{"formula": "amorphous InGaZnO4 of low density (5.24 g/cm³)", "case": "In atom (with a share of the trapped electrons; neighbours O at 2.12, 2.12, 2.16 and 2.50 Å; nearest metal Zn at 2.69 Å; 1.7 Å from the defect) at an O vacancy holding one H (charge -1; as H on metal; the missing O was bonded to 2 In and 2 Zn; nearest metals In at 1.7 Å, Zn at 1.8 Å, In at 2.1 Å, Zn at 2.3 Å and Ga at 3.4 Å)", "xc": "LAK ΔSCF on r2SCAN geometries", "remark": "not checked against measurements; a learned potential made the glass; it may ionize in a larger cell; metals trap two of the electrons, and in HSE06 such forms are almost never as stable as charge +1; without the cell's charged background, about 0.2 eV higher per unit of positive charge", "ΔBE(In 3d) relative to the In mean in the defect-free film [eV]": -0.76}